Calculated properties

DFT (r2SCAN) run on CaAg2(SeO3)2 (C2/m) finished: VB1–VB2 splitting = 0.18 eV
r²SCAN+U run on Ba4InPu3O12 (P-1) finished: total spin magnetic moment with spin-orbit coupling = 2.83 μB per formula unit
hybrid DFT (HSE06) run on Cu3Ir3S8 (R-3m) finished: calculated VBM–CBM gap = 0.00 eV
DFT (r2SCAN) run on Fe2NiCu (Pmmm) finished: EFG Vzz (Cu) = -0.91 ×10²¹ V/m², quadrupole asymmetry parameter for copper = 0.34, Cu quadrupolar coupling constant CQ (absolute value) = 4.83 MHz, highest Cu NQR frequency = 2.46 MHz